Computed values

compound	symmetry	theory	electronic density of states near the Fermi level (within about 0.4 eV) [states/eV per atom]
ordered W0.5Mo0.5Al5	P312	r²SCAN	0.171